compound & space group & method & result \\
\hline
O$_{4}$PdS & Im$\bar{3}$m & r²SCAN & ΔH$_{f}$ -0.98 eV/atom \\
Hf$_{6}$Re & P6$_{3}$/mmc & r²SCAN & V/N 21.5 Å³/atom \\
RbCuCd3S4 & R3m & r²SCAN & magnetization M 0.00 μB/atom \\
Cl$_{4}$RbTi & Cmcm & r²SCAN+rVV10 & V/N 27.3 Å³/atom \\